Calculations on Al₅Rh₄Ru [No. 123] with hybrid DFT (HSE06) yield a density of states within about 0.2 eV of the Fermi level of 0.166 states/eV per atom.